[hybrid DFT (HSE06)] InBNSb [P3m1, no. 156]: electronic DOS in a window of about ±0.2 eV centered on the Fermi energy = 0.182 states/eV per atom
[DFT (r2SCAN)] BaCrPO6 [P312, no. 149]: elastic tensor component C33 = 158.2 GPa, elastic tensor component C44 = 40.75 GPa, maximum local spin moment = 1.218 μB, ν (Hill average) = 0.320, isotropic aggregate VP = 6.514 km s⁻¹, transverse sound velocity vt of the polycrystalline aggregate = 3.349 km s⁻¹
[SG4] BaCa2Zn2MgCd [R3m, no. 160]: E_f = -0.1 eV atom⁻¹
[mTASK] InAl3BSb5 [R3m, no. 160]: reflectance (589 nm) = 29.45 %, refractive index at 589 nm = 3.355, Im(ñ) at 589 nm = 0.240, refractive index at 193 nm = 1.364, Im(ñ) at 193 nm = 2.702
[DFT (r2SCAN)] Ag5S2Cl [C2/m]: E_f = -0.2 eV atom⁻¹
[DFT (r2SCAN)] LaMnSiN [P4/nmm], -1.2% uniaxial strain along [001] (remark: doubtful): orbital moment of the most magnetic element = 0.015 μB, elastic strain energy = 1.561 meV/atom, uniaxial stress (+ tensile, − compressive) = -2.466 GPa
[rev-vdW-DF2] Hf2WSe3Te3 [P3m1, no. 156]: E_f = -0.7 eV atom⁻¹
[MS-PBEl] NbCo5 [Cmmm, no. 65], FM ordering: magnetic moment per atom = 1.1 μB/atom
[rev-vdW-DF2] Bi6SeTe8 [P3m1] (remark: doubtful: the gap is so narrow that the bands may be inverted): electron band mass = 0.11 m0
[HLE16] SnC2N2S2 [P-1] (remark: doubtful): mh* (harmonic average over directions) = 1.078 m0
[DFT (PBEsol)] PtZn [Pmmn, no. 59]: theoretical density = 15.11 g cm⁻³, average nearest-neighbor distance ⟨dNN⟩ = 2.600 angstrom, unit-cell parameter a = 2.816 angstrom, unit-cell edge length b = 4.546 angstrom, unit-cell parameter c = 4.473 angstrom, average Zn-site bond length (12 nearest neighbors) = 2.728 angstrom
[DFT (r2SCAN)] IrPt2NiAl4 [Cmmm, no. 65]: average volume per atom = 13 Å^3/atom